Computed values

1. a-Al50N50, substitutional tantalum on the aluminum site: HSE06 hybrid DFT (remark: this method missed its lab check in oxides; a learned potential made the glass) site-to-site standard deviation of the vertical transition level (+2 → +1) relative to the valence band maximum 0.22 eV, site-to-site standard deviation of the vertical transition level (+1 → +2) relative to the valence band maximum 0.44 eV, site-to-site standard deviation of the vertical transition level (+1 → 0) relative to the valence band maximum 0.33 eV, site-to-site standard deviation of the vertical transition level (0 → +1) relative to the valence band maximum 0.52 eV